First-principles data

- Si2H6 adsorbed on hydroxylated wurtzite ZnO(0001), with 5.6 bridging OH per nm², coverage 0.92 per nm², intact: RPBE-D3//r²SCAN+rVV10 (remark: not checked against measurements; the slab has an unscreened polarization field; at best metastable, as a reacted form is lower in r2SCAN+rVV10; a bond of the surface opens) adsorption energy (negative if bound) -0.86 eV
- atomic iodine adsorbed on the Si-terminated (10-12) surface of NbSi2 with 16.3 preadsorbed fluorine atoms per nm², supercell area of 1.53 nm²: rev-vdW-DF2 (remark: this method missed its lab check on clean surfaces; the surface itself rearranges; the layer rearranges into a higher form than its reference, and a lower one may exist; the layer has a lower arrangement that the search missed; may include a further rebuilding of the surface) adsorption energy (negative if bound) -1.54 eV, change in adsorption energy from the clean surface (positive if weaker) 1.28 eV
- SiH3CH2CHCH2 adsorbed on CoSi2(110) exposing both Co and Si atoms: r²SCAN+rVV10//rev-vdW-DF2 (remark: the same calculation in rev-vdW-DF2 missed its lab check) adsorption energy (negative if bound) -1.53 eV, formation energy (against CH4(g), SiH4(g) and H2(g)) 1.87 eV
- Br on the clean (-111) surface of monoclinic HfO2, coverage of 0.76 × 10¹⁴ cm⁻²: HSE06-D3//r²SCAN+rVV10 (remark: not checked against measurements) adsorption energy (negative if bound) -1.19 eV, adsorption energy (against half a free Br2 molecule) -0.04 eV